First-principles data

[DFT (PBEsol)] monoclinic ordered In0.75Ga0.25N (Pm), sheared by +3.6% between the [010] and [100] axes: energy relative to the unstrained cell = 3.114 meV/atom, shear stress = 1.923 GPa
[PET-OMat-S (machine-learned potential)] trigonal Mn2SrAs2 (P-3m1), +2% biaxial strain parallel to (0001) (remark: not the ground state): energy relative to the unstrained cell = 3.616 meV/atom, mean in-plane stress, positive in tension = 1.346 GPa
[PW91] wurtzite CuCl (P63mc), -0.5% biaxial strain in the (0001) plane: energy relative to the unstrained cell = 0.123 meV/atom, mean in-plane stress, positive in tension = -0.283 GPa
[MACE-MPA-0 (machine-learned potential)] tetragonal ordered AlP0.4As0.6 (I-4m2), +1% uniaxial deformation along [100]: energy relative to the unstrained cell = 0.733 meV/atom, uniaxial stress, positive in tension = 1.054 GPa
[CHGNet 0.3.0 (machine-learned potential)] tetragonal HfCdAs2O8 (I-4m2), -2.4% equibiaxial strain in (001), other strain components zero: energy relative to the unstrained cell = 13.24 meV/atom, mean in-plane stress, positive in tension = -7.677 GPa
[SevenNet-l3i5 (machine-learned potential)] orthorhombic Cr2PI (Pmn2_1), +2% uniaxial deformation along [001] (remark: doubtful): energy relative to the unstrained cell = 3.020 meV/atom, uniaxial stress, positive in tension = 2.600 GPa
[DFT (PBE)] ScGaMgO4 (R3m), +4.5% biaxial strain in the (10-10) plane, other dimensions held: energy relative to the unstrained cell = 44.57 meV/atom, mean in-plane stress, positive in tension = 12.73 GPa
[MEAM (force field)] tetragonal Ni4Fe3Mn3 (P4/mmm), ε = +3.6% along [110], all other strain components zero: energy relative to the unstrained cell = 9.336 meV/atom, uniaxial stress, positive in tension = 6.864 GPa
[r²SCAN+D3(BJ)] monoclinic SiBr3 (C2/m), sheared by +3.38% between the [100] and [010] axes: energy relative to the unstrained cell = 0.730 meV/atom, shear stress = 0.205 GPa
[PET-OMat-S (machine-learned potential)] tetragonal VHf2AlO8 (I-4), +3.6% equibiaxial strain in (001), other strain components zero: energy relative to the unstrained cell = 42.89 meV/atom, mean in-plane stress, positive in tension = 16.77 GPa
[PET-OMAD-S (machine-learned potential)] SnSb2S2Te2, sheet, +4% biaxial strain in its plane: energy relative to the unstrained cell = 12.55 meV/atom, mean in-plane stress, positive in tension = 2.431 N/m
[DFT (PBEsol)] tetragonal AlGa2P3 (I-4m2), +1% uniaxial deformation along [100]: energy relative to the unstrained cell = 0.778 meV/atom, uniaxial stress, positive in tension = 1.310 GPa
[DFT (PBEsol)] trigonal PbSiGe2 (P3m1), +1% biaxial strain parallel to (0001) (remark: doubtful): energy relative to the unstrained cell = 1.733 meV/atom
[CHGNet 0.3.0+D3(BJ) (machine-learned potential)] rhombohedral Al2BiLaO6 (R32), -1.5% biaxial strain parallel to (0001): energy relative to the unstrained cell = 4.446 meV/atom, mean in-plane stress, positive in tension = -4.429 GPa
[DFT (PBEsol)] B1 AlN, -1% biaxial strain parallel to (111): energy relative to the unstrained cell = 3.947 meV/atom, mean in-plane stress, positive in tension = -7.574 GPa
[CHGNet 0.3.0 (machine-learned potential)] monoclinic CuNi (C2/m), +2.4% uniaxial deformation along [010]: energy relative to the unstrained cell = 2.243 meV/atom, uniaxial stress, positive in tension = 2.514 GPa
[SevenNet-0 (machine-learned potential)] monoclinic ordered Cd0.5Zn0.5Se0.75Te0.25 (Cm), -3% biaxial strain parallel to (001): energy relative to the unstrained cell = 8.887 meV/atom, mean in-plane stress, positive in tension = -1.708 GPa
[DFT (PBEsol)] SnSiO4 (Cmmm), +0.5% uniaxial strain along [001]: energy relative to the unstrained cell = 0.264 meV/atom, uniaxial stress, positive in tension = 1.846 GPa
[DFT (PBEsol)] In5Cl9 (R-3c), -2.4% biaxial strain in the (0001) plane: energy relative to the unstrained cell = 4.436 meV/atom, mean in-plane stress, positive in tension = -1.087 GPa
[Stillinger-Weber (force field)] Cd2Zn6S6TeSe (Pm), +1% biaxial strain in the (100) plane: energy relative to the unstrained cell = 2.066 meV/atom, mean in-plane stress, positive in tension = 1.459 GPa
[MACE-MPA-0+D3(BJ) (machine-learned potential)] monoclinic Mo2WS6 (Cm), -0.75% uniaxial deformation along [010]: energy relative to the unstrained cell = 0.887 meV/atom, uniaxial stress, positive in tension = -2.154 GPa
[DFT (PBEsol)] monoclinic NiFeB2 (P2_1/m), -0.8% uniaxial deformation along [001]: energy relative to the unstrained cell = 0.111 meV/atom, uniaxial stress, positive in tension = -1.543 GPa
[SevenNet-l3i5 (machine-learned potential)] tetragonal ZrO2 (P4_2/nmc), +2.4% biaxial strain parallel to (001): energy relative to the unstrained cell = 22.02 meV/atom, mean in-plane stress, positive in tension = 12.24 GPa
[MACE-MPA-0+D3(BJ) (machine-learned potential)] wurtzite MgTe (P6_3mc), +1.5% biaxial strain parallel to (0001): energy relative to the unstrained cell = 3.165 meV/atom, mean in-plane stress, positive in tension = 0.993 GPa
[PET-OMat-S (machine-learned potential)] trigonal ordered HgS0.5Se0.25Te0.25 (P3m1), -1% biaxial strain parallel to (11-20): energy relative to the unstrained cell = 1.201 meV/atom, mean in-plane stress, positive in tension = -0.627 GPa
[AM05] rhombohedral ordered HgSe0.25Te0.75 (R3m), +1% uniaxial deformation along [0001]: energy relative to the unstrained cell = 0.562 meV/atom, uniaxial stress, positive in tension = 0.570 GPa
[r2SCAN meta-GGA] trigonal ordered LiCl0.5Br0.5 (P3m1), +1% biaxial strain parallel to (0001): energy relative to the unstrained cell = 0.527 meV/atom, mean in-plane stress, positive in tension = 0.362 GPa
[DFT-LDA] rhombohedral ordered CoGe0.25Si0.75 (R3), ε = +1.5% along [0001], all other strain components zero: energy relative to the unstrained cell = 2.852 meV/atom, uniaxial stress, positive in tension = 5.689 GPa
[GFN1-xTB (tight binding)] monoclinic ordered Si0.5Ge0.5 (Pm), ε = +1.6% along [010], all other strain components zero: energy relative to the unstrained cell = 2.406 meV/atom, uniaxial stress, positive in tension = 2.037 GPa
[PET-OMAD-S (machine-learned potential)] monoclinic Al2In4As5Sb (Cm), +2% biaxial strain parallel to (100): energy relative to the unstrained cell = 7.103 meV/atom, mean in-plane stress, positive in tension = 2.045 GPa
[DFT (PBE)] Ru4Ge3C (R3), +0.5% uniaxial strain along [0001]: energy relative to the unstrained cell = 0.289 meV/atom, uniaxial stress, positive in tension = 1.423 GPa
[rigid-ion Morse (force field)] rhombohedral Ni3MgO4 (R-3m), -1.2% biaxial strain parallel to (11-20): energy relative to the unstrained cell = 3.190 meV/atom, mean in-plane stress, positive in tension = -4.675 GPa